Simulation summary

## near-interfacial In DB backed by one O and two P in the HfO2/InP(001) heterostructure (In-terminated substrate), 0.9 Å into the InP from interface 2, the lower cation-terminated (001) face of InP against HfO2, total charge 0, reaction: In• + H2 → In-H + H
HISS results
remark: one path at one site in one model; the dangling bond's spin starts on another atom; the released atom ends up bonded, not free; not checked against measurements
initial-state energy relative to the isolated neutral dangling bond and gas-phase H2: -0.04 eV
ETS relative to neutral DB + H2(g): 1.91 eV
energy of the reaction-path end point relative to the neutral dangling bond and H2 at infinite separation: 1.09 eV
energy of the separated products relative to the separated reactants: 1.87 eV

## unsaturated bond on a Ga atom bonded to three N atoms, close to the interface of SiO2 on the polar faces of GaN, 0.7 Å into the GaN from interface 1, the Ga face, (0001), of GaN against SiO2, total charge 0, reaction: Ga• + H2 → Ga-H + H
HISS results
remark: one path at one site in one model; the released atom ends up bonded, not free; the reactants have a lower arrangement; not checked against measurements
initial-state energy relative to the isolated neutral dangling bond and gas-phase H2: 0.50 eV

## Si DB backed by three Si atoms near the Si(001)/HfSiO4 interface, 0.5 Å into the Si from interface 2, the lower (001) face of Si against HfSiO4, total charge 0, reaction: Si• + H2 → Si-H + H
HISS results
remark: one path at one site in one model; the released atom ends up bonded, not free; an end point may not be fully relaxed; the same calculation in HSE06 missed its lab check
initial-state energy relative to the isolated neutral dangling bond and gas-phase H2: 0.10 eV
energy of the separated products relative to the separated reactants: 1.01 eV

## a C dangling bond (backed by three Si) near the interface of SiO2 on the polar faces of 4H-SiC, 0.8 Å into the 4H-SiC from interface 2, the C face, (000-1), of 4H-SiC against SiO2, total charge 0, reaction: C• + H2 → C-H + H
HISS results
remark: one path at one site in one model; the H2 is bound to the site; the released atom ends up bonded, not free; the same calculation in HSE06 missed its lab check
initial-state energy relative to the isolated neutral dangling bond and gas-phase H2: 1.13 eV
energy of the reaction-path end point relative to the neutral dangling bond and H2 at infinite separation: 0.03 eV
energy of the separated products relative to the separated reactants: 0.15 eV

## N dangling bond (backed by two Ga and one Al) near the interface of Si3N4 on the polar faces of Al0.25Ga0.75N, 0.8 Å into the Al0.25Ga0.75N from interface 2, the N face, (000-1), of Al0.25Ga0.75N against Si3N4, total charge 0, reaction: N• + H2 → N-H + H
HISS results
remark: one path at one site in one model; the released atom ends up bonded, not free; not checked against measurements
initial-state energy relative to the isolated neutral dangling bond and gas-phase H2: 0.13 eV
energy of the reaction-path end point relative to the neutral dangling bond and H2 at infinite separation: -0.34 eV
energy of the separated products relative to the separated reactants: -0.37 eV

## silicon dangling bond backed by one germanium, one oxygen and one silicon atom near the interface of HfO2/SiO2 on Si0.5Ge0.5(001) strained to the silicon lattice, 0.7 Å into the Si0.5Ge0.5 from interface 1, the upper (001) face of Si0.5Ge0.5 against SiO2, total charge 0, reaction: Si• + H2 → Si-H + H
r2SCAN+rVV10 results
remark: one path at one site in one model; the released atom ends up bonded, not free; the same calculation in HSE06 missed its lab check
initial-state energy relative to the isolated neutral dangling bond and gas-phase H2: -0.02 eV
ETS relative to neutral DB + H2(g): 0.83 eV
energy of the separated products relative to the separated reactants: 1.09 eV

## Ga DB (Sb_2O back-bonded) near Al2O3/GaSb(001) with Ga termination, 0.2 Å into the GaSb from interface 1, the upper cation-terminated (001) face of GaSb against Al2O3, total charge 0, reaction: Ga• + H2 → Ga-H + H
RPBE results
remark: one path at one site in one model; the released atom ends up bonded, not free; not checked against measurements
initial-state energy relative to the isolated neutral dangling bond and gas-phase H2: 0.55 eV
ETS relative to neutral DB + H2(g): 1.81 eV
energy of the separated products relative to the separated reactants: 2.01 eV

## a Si dangling bond (backed by two Si and one Ge) near the interface of SiO2 on Si0.75Ge0.25(110) strained to Si, 0.8 Å into the Si0.75Ge0.25 from interface 2, total charge 0, reaction: Si• + H2 → Si-H + H
r2SCAN results
remark: one path at one site in one model; the released atom ends up bonded, not free; the same calculation in HSE06 missed its lab check
initial-state energy relative to the isolated neutral dangling bond and gas-phase H2: 0.16 eV
ETS relative to neutral DB + H2(g): 1.11 eV
energy of the reaction-path end point relative to the neutral dangling bond and H2 at infinite separation: 0.80 eV
energy of the separated products relative to the separated reactants: 1.33 eV